Simulation summary

crystal; space group; system; functional; result
Ga2GeSe; I-42d; (110)-oriented surface, 10.1 Å film; r2SCAN; IP 5.04 eV
SrNiAl2; R3m; Ag substituting for Ni, 25% Ag; r2SCAN; "lattice parameter a 4.296 angstrom; unit-cell parameter c 17.18 angstrom; mean dopant–neighbour distance over the 6 closest atoms 2.653 angstrom; relative change in volume per atom 3.178 %"
CaScZnGa; F-43m; (110)-oriented surface, 12.2 Å film; HSE06; calculated energy band gap 0.00 eV
RuRh2Pd; R-3m; (11-20) surface, 8.0 Å film; r2SCAN; work function φ 4.48 eV